{"formula": "β-Si3N4(0001) with 6.0 OH and 6.0 NH per nm²", "case": "etch step (*N)2(*NH)Si(OH) + H2O(g) + H2O(g) → (*N)2Si(OH)2···*NH2 + H2O(g) (H2O adding across the Si-N back bond (to *NH), with a second H2O as the proton's relay), 1.50 nm² cell", "xc": "r2SCAN+rVV10", "remark": "the surface is metastable, as it has a lower form", "r(Si–O) (newly formed bond, product) [Å]": 1.75, "r(N–H) (newly formed bond, product) [Å]": 1.03}
{"formula": "hydroxylated bixbyite In₂O₃(111) (3.4 bridging OH nm⁻²)", "case": "reaction O-H* + SiH2(NEt2)2 → O-SiH2(NEt2)* + HNEt2 (first ligand exchange), 1.78 nm² cell", "xc": "r2SCAN+rVV10", "product-state bond length of the newly formed Si–O bond [Å]": 1.58}
{"formula": "(101) face of α-cristobalite (SiO₂) bearing 4.9 single silanols (≡Si–OH) per square nanometre", "case": "reaction Ga-O-H* + SiCl4 → Ga-O-SiCl3* + HCl (next cycle's ligand exchange; following O-H* + GaMe3 → O-GaMe2* + CH4 and then O-GaMe2* + H2O → O-GaMe(OH)* + CH4 and then O-GaMe(OH)* + H2O → O-Ga(OH)2* + CH4; the grafted Ga is bonded to one O and one OH of the surface), 1.63 nm² cell", "xc": "r2SCAN+rVV10", "remark": "the starting surface has a lower form", "product bond length r(Si–O) for the newly formed bond [Å]": 1.58}
{"formula": "Si(111), with one OH on each top Si atom", "case": "reaction O-H* + SiH3(NiPr2) → O-SiH3* + HNiPr2 (first ligand exchange), 1.15 nm² cell", "xc": "r2SCAN+rVV10", "product bond length r(Si–O) for the newly formed bond [Å]": 1.62}
{"formula": "monoclinic HfO₂(1̄11) hydroxylated to 2.3 terminal OH/nm² and 2.3 bridging OH/nm²", "case": "reaction O-H* + SiI4 → O-SiI3* + HI (first ligand exchange), 1.31 nm² cell", "xc": "r2SCAN+rVV10", "remark": "the reference surface relaxed to a lower form; the surface rearranged as it relaxed", "product bond length r(Si–O) for the newly formed bond [Å]": 1.58}
{"formula": "Si₀.₅Ge₀.₅(100) bearing OH at every dimer Si and H at every dimer Ge, on alternate sides of the dimer row", "case": "reaction O-H* + Si2Cl6 → O-Si(SiCl3)Cl2* + HCl (first ligand exchange; SiCl3 = trichlorosilyl), 1.22 nm² cell", "xc": "r2SCAN+rVV10", "remark": "one random arrangement of the alloy", "product-state bond length of the newly formed Si–O bond [Å]": 1.60}